First-principles data

| Crystal | Case | Method | Remark | Stable charge with the Fermi level at the VBM of amorphous InGaZnO4 [e] | Stable charge with the Fermi level at the CBM of amorphous InGaZnO4 [e] |
|---|---|---|---|---|---|
| near-interfacial V_O defect with one N atom added, a-Al₂O₃ on a-InGaZnO₄ | a-InGaZnO₄ side of interface 1, d = 1.5 Å | HSE06 hybrid DFT | one site in one model; shallow levels aren't counted; the passivant doesn't stay bonded at the defect; the defect moves or rebonds away from this site; a nearby site is lower; a lower state of another sort isn't counted; includes a wider rearrangement of the stack; its depth differs with its charge | 4 | -1 |
| oxygen vacancy (V_O) after addition of H and F, in the interfacial region of amorphous SiO₂ on amorphous InGaZnO₄ (model 2) | a-InGaZnO₄ side of interface 1, d = 6.6 Å | HISS | one site in one model; shallow levels aren't counted | 2 | 0.00 |